DFT-PBEsol predicts that La2Ni3MnSi4 (lanthanum nickel manganese silicide) in P-4m2, No. 115 has a V/N of 16 Å^3/atom.